Computed values

Calculations on Hf₂N₂S in P3̄m1 with HSE06 yield a computed band gap of 1.8 eV. Calculations on ordered NaIn₀.₅Ga₀.₅Te₂ in I4̄ with PET-OMAD-S (machine-learned potential) yield a shear modulus (Hill average) of 4.02 GPa, a Young's modulus (Hill average) of 11.35 GPa, an elastic constant C11 of 39.42 GPa, an elastic constant C12 of 19.92 GPa, an elastic constant C13 of 20.26 GPa and an elastic constant C33 of 18.24 GPa. Calculations on ordered Sc₂Hf₀.₅Zr₀.₅Co₃ in I4/mmm with PBEsol yield a volume of 15 Å³ per atom. With r²SCAN, we obtain for AgSr₂As in Fm3̄m a lowest optical phonon at the zone centre (negative if imaginary) of 75.07 cm⁻¹. Calculations on AgPd₅S in P4/mmm (in the Pd₅AgSe lattice) with HSE06 (remark: doubtful) yield a density of states within about 0.2 eV of the Fermi level of 0.338 states/eV per atom. With r²SCAN, we obtain for CuTi2As3 in P-4m2 (on the lattice of CuHf2As3) a lowest optical phonon at the zone centre (negative if imaginary) of 60.50 cm⁻¹. Calculations on Co₂Mo in Cmcm with MACE-MPA-0 (machine-learned potential) yield a volume of 12 Å³ per atom. With PET-MAD-S 1.6 (machine-learned potential), we obtain for VNa₂KO₄ in I4̄2m an elastic constant C44 of 21.23 GPa, a Poisson's ratio (Hill average) of 0.309, a longitudinal speed of sound in a polycrystal of 5.124 km/s, a transverse speed of sound in a polycrystal of 2.692 km/s and an elastic Debye temperature of 364.4 K. Calculations on ordered CuIn₀.₅Al₀.₅O₂ in P2/m with r²SCAN yield a formation energy of -1.8 eV per atom. With r²SCAN, we obtain for TaPtAl in F-43m a mean electron effective mass of 0.18 electron masses. Calculations on delafossite CuYO₂ in R3̄m (+2% uniaxial strain parallel to [112̄0]) with PBEsol yield a static dielectric constant of 11. Calculations on aluminum nitride (AlN) in R3m with r2SCAN0 yield a computed band gap of 6.3 eV. In experiments on AlN (wurtzite, P63mc), the band gap is 6.2 eV (300 K, direct).